Simulation summary

Ni₃Pd₂PtSi₃ (space group Amm2, no. 38), neutral nickel vacancy (site 1 of 2), cell size N_atoms = 36 / DFT-PBEsol / density of states within about 0.4 eV of the Fermi level 0.255 states/eV per atom
TiNiCd (space group P-62m), neutral Ti vacancy, 27-atom cell / DFT-r2SCAN / density of states within about 0.4 eV of the Fermi level 0.797 states/eV per atom / spin polarisation near the Fermi level 10.92 % / net spin moment of the cell 4.863 μB / largest spin moment on one atom 0.475 μB
tungsten disilicide (WSi₂) (space group Immm, no. 71), neutral tungsten vacancy, (100)-oriented, in-plane biaxial strain of -0.5%, supercell size 27 atoms / DFT-PBEsol / density of states within about 0.4 eV of the Fermi level 0.164 states/eV per atom
fcc ruthenium / DFT-PBE / density of states within about 0.4 eV of the Fermi level 1.140 states/eV per atom / shear modulus (Hill average) 179.4 GPa / Young's modulus (Hill average) 450.5 GPa / elastic constant C11 466.1 GPa / elastic constant C12 228.6 GPa / elastic constant C44 236.5 GPa [lab value: Ru (P63/mmc): shear modulus = 176 GPa, Young's modulus = 411.88 GPa]
CoRuSi (space group P6̄2m, no. 189) / DFT-PBE / density of states within about 0.4 eV of the Fermi level 1.066 states/eV per atom / spin polarisation near the Fermi level -41.78 % / largest spin moment on one atom 1.299 μB
WGeSi (space group I4mm) / DFT-PBEsol / density of states within about 0.4 eV of the Fermi level 0.189 states/eV per atom
LiMg₇ (space group P6̄m2, no. 187), lead at the magnesium position (site 2 of 3), 1 in every 21 substituted / DFT-PBEsol / density of states within about 0.4 eV of the Fermi level 0.372 states/eV per atom
InMg₁₀As (space group Amm2, no. 38), neutral arsenic-on-magnesium antisite defect (site 3 of 7), cell size N_atoms = 36 / DFT-PBEsol / density of states within about 0.4 eV of the Fermi level 0.411 states/eV per atom
W3Mo2Si10 (space group C2/m), neutral Si vacancy (next to 1 Mo, 5 Si and 4 W), 30-atom cell / DFT-PBEsol / density of states within about 0.4 eV of the Fermi level 0.341 states/eV per atom
VScBr₆ (space group P3̄1m, no. 162), titanium at the scandium position, 1 in every 6 substituted / DFT-r2SCAN (remark: doubtful) / density of states within about 0.4 eV of the Fermi level 0.381 states/eV per atom / spin polarisation near the Fermi level 99.26 %
Pt₂SeSTe₂ (space group P3m1, no. 156) / r2SCAN+D3(BJ) (remark: doubtful) / density of states within about 0.4 eV of the Fermi level 0.338 states/eV per atom
cubic niobium-tin, aluminum at the tin position, 1 in every 8 substituted / DFT-r2SCAN / density of states within about 0.4 eV of the Fermi level 1.111 states/eV per atom
NiCo₃Si₈ (space group I4/mmm, no. 139), germanium at the silicon position, 12.5% Ge substitution / DFT-PBE (remark: doubtful) / density of states within about 0.4 eV of the Fermi level 0.265 states/eV per atom
ordered Zr₀.₂₅Ti₀.₇₅Li (space group I4mm, no. 107) / PW91 / density of states within about 0.4 eV of the Fermi level 0.789 states/eV per atom / shear modulus (Hill average) 17.39 GPa / Young's modulus (Hill average) 44.73 GPa / highest zone-centre vibration of the computed cell 377.5 cm⁻¹ / energy of mixing from ZrLi and TiLi in the P4/nmm structure 14.48 meV/atom / Poisson's ratio (Hill average) 0.286
tantalum carbide (TaC) (space group P6₃mc, no. 186), neutral native carbon interstitial, cell size N_atoms = 36 / DFT-PBE / density of states within about 0.4 eV of the Fermi level 0.369 states/eV per atom
rutile-type chromium dioxide / PW91 / density of states within about 0.4 eV of the Fermi level 0.281 states/eV per atom / spin polarisation near the Fermi level 99.51 % / largest spin moment on one atom 2.034 μB
MoW₂N₃ (space group P6̄m2, no. 187) / DFT (LDA) / density of states within about 0.4 eV of the Fermi level 0.510 states/eV per atom
Al₅GaN₄As₂ (space group P3m1, no. 156), silicon at the nitrogen position (site 1 of 4), 1 in every 16 substituted / PBE+D3(BJ) / density of states within about 0.4 eV of the Fermi level 0.109 states/eV per atom
Cu₃InY₄ (space group Im3̄m, no. 229) / TPSS / density of states within about 0.4 eV of the Fermi level 0.884 states/eV per atom
NiAs-type ZrTe (space group P63/mmc), (11-20) surface, 5.6 Å film / DFT-PBE / density of states within about 0.4 eV of the Fermi level 0.739 states/eV per atom
oP10-iron tetraboride / DFT-PBEsol / density of states within about 0.4 eV of the Fermi level 0.357 states/eV per atom
Al₈YTb (space group Imm2, no. 44) / DFT-PBEsol (remark: doubtful) / density of states within about 0.4 eV of the Fermi level 0.820 states/eV per atom / spin polarisation near the Fermi level -63.45 %
TiHf₃C₂N₂ (space group R3m, no. 160), neutral nitrogen-on-carbon antisite defect (next to 3 Hf and 3 Ti), cell size N_atoms = 32 / DFT-PBEsol / density of states within about 0.4 eV of the Fermi level 0.270 states/eV per atom
Ti3HfCN3 (space group R3m), Bi substituting for Hf, 1 in 4 / DFT-PBE / density of states within about 0.4 eV of the Fermi level 0.359 states/eV per atom
NiPd₂RuGe₂ (space group P4̄m2, no. 115), neutral germanium vacancy, cell size N_atoms = 24 / DFT-r2SCAN / density of states within about 0.4 eV of the Fermi level 0.676 states/eV per atom
Ga₂NAs (space group R3m, no. 160), carbon at the nitrogen position, 1 in every 7 substituted / DFT-PBE / density of states within about 0.4 eV of the Fermi level 0.125 states/eV per atom
Pt₃Te₅Se (space group R3, no. 146), neutral tellurium vacancy (site 2 of 3), cell size N_atoms = 36 / DFT-PBE / density of states within about 0.4 eV of the Fermi level 0.406 states/eV per atom
Ge₂SiC (space group P3m1, no. 156), neutral germanium vacancy (next to 1 C), cell size N_atoms = 32 / GFN1-xTB (tight binding) / density of states within about 0.4 eV of the Fermi level 0.181 states/eV per atom
In4PAsSb2 (space group R3m), Si substituting for In (next to 3 P and 1 Sb), under -0.5% of biaxial strain in the (0001) plane, 6.25% Si / DFT-PBE / density of states within about 0.4 eV of the Fermi level 0.126 states/eV per atom
Al₃AuHf₂ (space group R3̄m, no. 166), zirconium at the hafnium position, 25% Zr substitution / DFT-r2SCAN / density of states within about 0.4 eV of the Fermi level 0.584 states/eV per atom
Cd2SSe (space group P4/mmm) / DFT (LDA) (remark: doubtful) / density of states within about 0.4 eV of the Fermi level 0.149 states/eV per atom
antimony (Sb) (space group C2/m, no. 12), substitutional germanium impurity, 3.12% Ge doping, +0.75% biaxial strain in the (112̄0) plane / DFT-PBEsol (remark: doubtful) / density of states within about 0.4 eV of the Fermi level 0.261 states/eV per atom